Task: estimate the HSE06 on r2SCAN geometries result for an O atom (of a hydroxyl; neighbours Zn at 1.95 Å (which has 4 O), Zn at 2.07 Å (4 O), In at 2.35 Å (6 O); H at 0.969 Å; 0.97 Å from the defect) at interstitial H (charge +1; as a hydroxyl; nearest metals Zn at 2.4 Å, Zn at 2.5 Å, In at 2.7 Å, Ga at 3.5 Å and In at 3.6 Å) in a-InGaZnO4 at a low density of 5.24 g/cm³ (remark: such values missed their lab check; a learned potential made the glass).
Answer: quadrupole coupling C_Q of ¹⁷O -6.50 MHz and field-gradient asymmetry η 0.31